First-principles data

Crystal; Space group; System; Functional; Remark; Result
clean α-Al2O3(0001) surface; -; "surface Al atom (bonded to 3 O, and to I of the adsorbate; 0.4 Å above the adsorbate-free surface's top heavy atom; one of 3 alike) beside reacted TiI4 (split into I3Ti (on Al and O) and I (on Al)), at a coverage of 0.73/nm²"; HSE06 ΔSCF on r2SCAN+rVV10 geometries; "its lab check passed, but had no case like this; its calibration, in a metal, may not carry over; other products may be lower"; Al 2p3/2 XPS peak position on a binding-energy scale zeroed at the adsorbate-free surface's vacuum level and calibrated with one measured line 78.97 eV
germanium-doped wurtzite Al0.67Sc0.33N (18.8% of the cation sites) with 6.25% compensating cation vacancies; -; zero external stress, random alloy modelled by one Al20Sc16Ge9N48 SQS; r2SCAN+rVV10; -; "mean BEC of Al perpendicular to c 2.70 e; mean Z*33 of Al (3 ∥ c) 2.72 e; mean BEC of Sc perpendicular to c 3.07 e; mean Z*33 of Sc (3 ∥ c) 3.39 e; mean BEC of Ge perpendicular to c 3.19 e; mean Z*33 of Ge (3 ∥ c) 3.44 e"
nitrogen incorporated in place of oxygen in an amorphous oxide of In, Ga and Zn in the atomic ratio 3:1:2; -; fourfold-coordinated O site, originally 1.88 Å from Ga, 2.01 Å from Zn, 2.10 and 2.16 Å from two In, Fermi level at the bottom of the conduction band, ½N2 and ½O2 as references; r²SCAN; "a learned potential made the glass; not checked against measurements, and a related check on crystals missed; a single hole may be bound too weakly; one site in one model; may include the glass's own relaxation"; defect formation energy, q = 0 4.57 eV
HfSiO4 (hafnium silicate); I41/amd, tetragonal; interstitial Al diffusion, path: the lowest for long-range travel along one line, charge +3; PBEsol; not checked against measurements; "migration energy barrier 0.53 eV; activation volume for migration (positive when the barrier increases with pressure) 2.3 Å3; slope of migration energy vs. tensile biaxial strain in the (001) plane -81 meV/%; slope of the hopping barrier versus tensile strain for uniaxial loading along [100] -38 meV/%"
a-WO3 surface (4.1 OH nm⁻²) representing the native oxide of tungsten; -; reaction O-H* + HfCp2Cl2 → O-Hf(C5H5)Cl2* + CpH (HfCp2Cl2 = dichlorobis(cyclopentadienyl)hafnium), simulation cell cross-section 1.46 nm²; r2SCAN+rVV10; "not checked against measurements; one patch of a glass that a learned potential made"; "adsorbed-product state energy with respect to the isolated reactants -0.67 eV; ΔE, separated reactants → separated products -0.23 eV; desorption energy of the gaseous by-product 0.44 eV"
ZnO (P63mc) at a doping level of 1.2×10²¹ cm⁻³ (2.78% substitution of Zn by Mo); -; periodic dopant array, charge state q = 0, cell fixed to the undoped r2SCAN lattice, local symmetry 3m, no SOC; r²SCAN; not checked against measurements; "mean energy of the second-lowest minority-spin Mo d level in the conduction band (above the valence band edge) 3.24 eV; bottom of the second-lowest minority-spin Mo d level in the conduction band (above the valence band edge) 3.20 eV; top of the second-lowest minority-spin Mo d level in the conduction band (above the valence band edge) 3.44 eV; filling of the second-lowest minority-spin Mo d level in the conduction band 0.0 %; share on Mo of the second-lowest minority-spin Mo d level in the conduction band 71 %"
regular Al–O bond near the interface between amorphous InGa3Zn2O8 and amorphous Al2O3 on top of it; -; 1.9 Å into the amorphous Al2O3 from interface 1, total charge 0, reaction: Al-O + H2 → Al-H + H-O; r2SCAN+rVV10; "one path at one site in one model; the bonds that change differ from those named; not checked against measurements"; forward energy barrier 0.87 eV
gas-phase dissociative ionization e⁻ + TiCp(OMe)3 → Ti(OMe)3 + Cp⁺ + 2 e⁻; -; -; r2SCAN-D4//ωB97X-D3(BJ); not checked against measurements; thermochemical onset at 0 K 11.27 eV
wurtzite AlN with Be on 12.5% of the cation sites and Si on 12.5% of the cation sites; -; stress-free, one quasi-random Al36Be6Si6N48 cell, single domain; HSE06; not checked against measurements; "elastic tensor component C11 410 GPa; elastic tensor component C12 136 GPa; elastic tensor component C13 108 GPa; elastic tensor component C33 374 GPa; elastic tensor component C44 125 GPa"
InGaZnO4 in a low-density amorphous state at 4.75 g/cm³; -; "O atom (bonded to 1 In, 1 Ga and 1 Zn; 2.60 Å from the defect) at an O vacancy holding two H (charge 0; as two H on metals; the missing O was bonded to 2 In and 1 Ga; nearest metals Ga at 1.7 Å, In at 2.0 Å, In at 2.4 Å, Ga at 3.3 Å and Zn at 3.8 Å)"; LAK on r2SCAN geometries; "such values missed their lab check; a learned potential made the glass"; ¹⁷O quadrupole coupling C_Q (eQV_zz/h) 3.38 MHz
penetration of atomic carbon into the silicon-terminated (111) surface of C54-phase TiSi2; -; axes a < b < c, 1.5 C atoms/nm², from its most stable site up to 2.15 Å deep to that 2.15 to 4.3 Å deep; rev-vdW-DF2; "not checked against measurements; the clean surface is partly reconstructed; a host atom moved far off its site"; "overall energy barrier without zero-point correction 0.99 eV; ZPE correction to the activation energy -0.02 eV; frequency factor at 300 °C 6.7e+12 s⁻¹"
Pt (platinum); Fm-3m, cubic; cleavage along the (110) plane, cleaved between atomic layers spaced 1.39 Å apart; RPBE on rescaled r2SCAN geometries; not checked against measurements; "relaxed work of separation W_sep in the 1×1 surface cell (both surfaces combined) 3.27 J/m^2; unrelaxed cleavage energy (total for both faces) 3.52 J/m^2; rigid-block cohesive strength estimated at the separation of maximum traction in r2SCAN 23.7 GPa"
clean (100) surface of TiN; -; "(benzene)(1,3-cyclohexadiene)ruthenium adsorbed on a full inhibitor layer of butanethiol (bound by BuSH → C4H9S* + ½ H2; 5.6 per nm²), less one molecule per cell,, surface cell area 1.78 nm², p = 10 Pa"; transition-state theory on r2SCAN+rVV10; "not checked against measurements; the reference layer relaxed to a lower form; with estimated vibrations"; base-10 logarithm of the equilibrium fractional coverage of the intact adsorbate at 250 °C, without reactions -8.9
gas-phase dissociative electron attachment e⁻ + BiMe → Bi + CH3⁻; -; -; ωB97M-V//ωB97X-D3(BJ); not checked against measurements; thermochemical onset at 0 K 1.77 eV
the gas-phase ion-pair formation e⁻ + CF3C≡CF → C3F3⁺ + F⁻ + e⁻; -; parent molecule: tetrafluoropropyne; CCSD(T)//ωB97X-D3(BJ); not checked against measurements; thermochemical onset at 0 K 9.79 eV
antiparallel bilayer of SnSe2 with its upper layer shifted 1/6 of the cell's long diagonal from AbC CbA stacking; -; at +4% biaxial strain, sites lettered from the bottom, anions in capitals, AbC AcB is at 1/3; r2SCAN+rVV10; not checked against measurements; "stacking energy with respect to AbC AcB 76.48 meV per unit cell; interlayer distance between facing atomic planes 3.548 Å; potential step ΔV (upper minus lower vacuum) 6.9 mV"
α-cristobalite SiO2(101) with 4.9 Si-H per nm²; -; "surface O atom (bonded to 2 Si; 0.4 Å below the surface's top heavy atom; one of 16 alike)"; PBEsol ΔSCF on r2SCAN+rVV10 geometries; its lab check passed, but had no case like this; "O 1s ionization potential (IP, relative to vacuum, aligned to one experimental line) 537.78 eV; XPS chemical shift of O 1s from the substrate component 0.07 eV"
electron-impact dissociative attachment of ZrClBr gas forming ZrBr and Cl⁻; -; -; CCSD(T)//ωB97X-D3(BJ); "not checked against measurements; a ground state's spin is unsure"; thermochemical onset at 0 K 1.92 eV
Si(100)-(2×1), with one Cl on each dimer atom, after replacing 6.8 Cl per nm² by F; -; removal of one surface atom as SiF4(g), 1.18 nm² cell; HSE06//r2SCAN+rVV10; "not checked against measurements; an upper bound"; E_rem, lowest value among the sites found, any ligands sourced from the surface 4.15 eV
AlN constrained to the flat-layered hexagonal structure with Sc (33.3% of total cations) segregated to every second cation layer along [0001]; -; Al32Sc16N48 periodic cell, no epitaxial constraint, relaxed lattice; HSE06 on r2SCAN+rVV10 geometries; not checked against measurements; "VBM position with the wurtzite VBM as zero, anion-aligned 1.37 eV; CBM relative to wurtzite CBM (aligned at the anions) -0.05 eV"
bare Cu(111) vs. AlN(0001) with θ(NH2) = 0.75 and θ(NH3) = 0.25 per top Al atom; -; "initial uptake of HfCl4 after the inhibitor pyridine (100 Pa; a layer with a one-molecule gap in each cell wherever it stays), precursor partial pressure 10 Pa"; transition-state theory on r2SCAN+rVV10 (no better than guessing on published processes); "this method missed its lab check on sticking probabilities; first steps on ideal surfaces, not a film's selectivity; the limits are for a further step that takes 1 s or no time; this approach missed its lab check on selectivity; uptake on Cu(111) is rough"; "minimum log10 ratio of the uptake rate on Cu(111) to that on AlN at 150 °C -7.9; minimum log10 ratio of the uptake rate on Cu(111) to that on AlN at 250 °C -9.4; minimum log10 ratio of the uptake rate on Cu(111) to that on AlN at 350 °C -7.0; maximum log10 ratio of uptake rates, Cu(111) over AlN, at 150 °C (upper bound) 0.0; maximum log10 ratio of uptake rates, Cu(111) over AlN, at 250 °C (upper bound) 0.0; maximum log10 ratio of uptake rates, Cu(111) over AlN, at 350 °C (upper bound) 0.2"
clean RuAl(110) with adsorbed NO; -; adsorbed without dissociation, 1.00/nm²; rev-vdW-DF2; at best metastable, as a reacted form is lower in r2SCAN+rVV10; minimum N-Ru distance between adsorbate N and surface Ru 1.77 Å
reaction Ir(CH2CHCHCH2)(Cp)* + O* → Ir(cyclo[CCHCHCHCH])(CH2CHCHCH2)* + OH* on Ir(211); -; -; harmonic transition-state theory on r2SCAN+rVV10//rev-vdW-DF2; "the same calculation in rev-vdW-DF2 missed its lab check on barriers; the barrier may be far too high, as the path may not begin at the reactant's lowest pose"; "200 °C forward rate constant per site at unit coverages, log10(k/s⁻¹) -2.2; 300 °C forward rate constant per site at unit coverages, log10(k/s⁻¹) 0.5; 400 °C forward rate constant per site at unit coverages, log10(k/s⁻¹) 2.4; log10(k_rev/s⁻¹) at 300 °C, per site at unit coverages -14.8"
Mo8P5; Pm, monoclinic; -; rev-vdW-DF2; -; "d_min(Mo-Mo) 2.889 Å; shortest molybdenum-phosphorus distance 2.353 Å; d_min(P-P) 3.174 Å"
an isolated pair of neutral Zn and Sb atoms; -; lowest electronic state found, relative to the separate atoms; scalar-relativistic PBE0; not checked against measurements; "potential energy of interaction with the atoms 0.7 Å apart 716.5 eV; potential energy of interaction with the atoms 0.8 Å apart 441.4 eV; potential energy of interaction with the atoms 0.9 Å apart 273.6 eV; potential energy of interaction with the atoms 1 Å apart 168.4 eV; potential energy of interaction with the atoms 1.1 Å apart 105.0 eV; potential energy of interaction with the atoms 1.2 Å apart 66.76 eV"
reaction H2* → 2 H* on Sc/Si-terminated ScSi(010) (axes c < a < b); -; -; harmonic transition-state theory on rev-vdW-DF2; "this method missed its lab check on barriers; the program warned about an electronic state"; "log10 of the rate constant of the forward reaction in s⁻¹ at 200 °C 7.3; log10 of the rate constant of the forward reaction in s⁻¹ at 300 °C 8.2; log10 of the rate constant of the forward reaction in s⁻¹ at 400 °C 8.8; log10(k_rev/s⁻¹) at 300 °C, per site at unit coverages 4.2; log₁₀ of the surface reaction probability per collision from the gas phase at 300 °C -3.9"
rutile titanium dioxide; P42/mnm, tetragonal; Ag_Ti; HSE06; -; FWHM at 300 K of the luminescence from hole capture by a centre of charge -3 0.60 eV
Lu-doped wurtzite AlN with Lu on 16.7% of cation sites; -; film orientation (0001), +1% biaxial strain, Al40Lu8N48 simulation cell, one quasi-random structure; r2SCAN+rVV10; this method missed its lab check; "ε∞ perpendicular to c 4.65; ε∞ (E ∥ c) 4.82"
half-Heusler BiCuMg; F-43m, cubic; after r2SCAN structural relaxation; LAK + Boltzmann transport with a constant mean free path; the same calculation in r2SCAN missed its lab check; "apparent charge-carrier density from the modulus of the mean Hall constant at 295 K 5.11 ×10²² cm⁻³; μH(295 K) per nm of mean free path 0.370 cm² V⁻¹ s⁻¹"
amorphous-phase Ga2O3; -; "O atom (bonded to 3 Ga; 3.81 Å from the defect) at an O vacancy (charge 0; the missing O was bonded to 3 Ga; nearest metals Ga at 1.5 Å, Ga at 1.6 Å, Ga at 2.5 Å, Ga at 3.3 Å and Ga at 3.3 Å)"; r²SCAN; "such values missed their lab check; a learned potential made the glass"; "¹⁷O quadrupole coupling C_Q (eQV_zz/h) 6.13 MHz; η (EFG) 0.24"
thermal ALD cycle Mo(CH2CHCHCH2)3/purge/NH3/purge/H2/purge for Mo growth on Mo(110); -; doses: 10 Pa for 2 s then 100 Pa for 10 s then 100 Pa for 10 s, with 5 s purges; a mean-field microkinetic model on r2SCAN+rVV10//rev-vdW-DF2 (worse than guessing on published processes); "this model missed its lab check; the precursor already loosens a ligand as it lands; the model has no sink for the precursor's carbon, so any that stays limits growth; no growth of Mo, with solid MoC favoured; that may be false, as this functional puts deposition too far uphill; not yet steady"; "net number of Mo atoms deposited per unit area per cycle at 100 °C 0.00 atoms/nm²; net number of Mo atoms deposited per unit area per cycle at 300 °C 0.0078 atoms/nm²"
sellaite (magnesium fluoride); -; H_i; r2SCAN with HSE06 band edges; the host's gap may be too narrow; "(−/+) CTL above the VBM 6.68 eV; (−/+) CTL below the CBM 2.79 eV"